Simulation summary

## amorphous HfO2 with 6.7 F per nm², C atom (bonded to 3 H and C; C-C 1.52 Å) of intact adsorbed Ru(EtCp)2, coverage 0.84 per nm²
PBEsol ΔSCF on r2SCAN+rVV10 geometries results
remark: not checked against measurements; one small patch, and a learned potential made the glass; the surface is metastable, as it has a lower form
core-level C 1s binding-energy shift (relative to C bonded to 3 H and C in gaseous Ru(EtCp)2): -0.33 eV

## clean (100) facet of TiC, ordered monolayer of the carboxylic acid C7H6O2 (R-COOH → RCOO* + ½ H2, R = phenyl), 3.06 molecules/nm², 2 per cell
r2SCAN+rVV10 on rev-vdW-DF2 geometries results
remark: this kind of calculation missed its lab check; such changes were mostly too negative
change in work function after coating (Δφ): -0.73 eV

## alpha-quartz GeO2 (P3121), Y on Ge's site next to a vacancy of O, charge 0, spin 1/2, about C1 symmetry, nucleus: Ge with 3 O at 1.77 to 1.82 Å, with the most spin
r2SCAN on HSE06 geometries results
remark: this charge is never the stable one
nuclear quadrupole coupling constant C_Q of ⁷³Ge: 24.7 MHz
local spin population from Voronoi analysis: 0.511 electrons

## bare (110) face of GaAs, C atom (bonded to 3 H and Al; C-Al 1.97 Å) of intact adsorbed AlMe2Cl, adsorption density 0.74 nm⁻²
PBEsol ΔSCF on r2SCAN+rVV10 geometries results
remark: its lab check passed, but had no case like this
BE(C 1s) relative to E_vac of the surface prior to adsorption (single-line experimental calibration): 288.20 eV

## AlN, Hf replacing Al paired with Si replacing Al (Hf_Al–Si_Al), most stable configuration of each charge state
DD-r2SCAN results
remark: not checked against measurements
(+/0) level relative to the valence band maximum: 5.26 eV
pressure coefficient of the (+1/0) transition level relative to the valence band maximum: 15 meV/GPa
pressure coefficient of the (+1/0) transition level relative to the conduction band, as depth below the CBM: 29 meV/GPa

## MoF5* dissociation to MoF4* + F* on CO/Mo(110) with 10.7 CO species/nm², in-plane cell area 1.12 nm²
harmonic transition-state theory on r2SCAN+rVV10//rev-vdW-DF2 results
remark: the same calculation in rev-vdW-DF2 missed its lab check on clean surfaces' barriers; any barrier to entering the layer is left out; may be too fast, as any rise to the separated fragments isn't counted
log10(s_r) at 300 °C, with s_r the reactive sticking coefficient without blocking by the layer: 0.0

## Ga-Zn-O in the amorphous phase (Ga:Zn at. ratio 1:1), O atom (bonded to 2 Ga and 1 Zn; 2.04 Å from the defect) at an O vacancy (charge +2; the missing O was bonded to 2 Ga and 1 Zn; nearest metals Ga at 2.0 Å, Ga at 2.1 Å, Zn at 2.1 Å, Ga at 2.2 Å and Ga at 3.2 Å)
LAK on r2SCAN geometries results
remark: such values missed their lab check; a learned potential made the glass; includes a lasting rearrangement of the glass
¹⁷O quadrupole coupling constant (C_Q): 5.45 MHz

## 4H-SiC (P63mc, #186), Cl replacing C paired with Ga replacing Si (Cl_C–Ga_Si), 4H polytype, charge -1, spin 1/2, on the hexagonal site of C and the hexagonal site of Si, about C1 symmetry, nucleus: C with 4 Si at 1.83 to 1.89 Å, 1.83 Å from the atom with the most spin
PBEsol on HSE06 geometries results
isotropic ¹³C hyperfine coupling constant: 17.6 MHz
¹³C anisotropic hyperfine parameter b (A∥ = a + 2b): 2.43 MHz
local spin population from Voronoi analysis: 0.030 electrons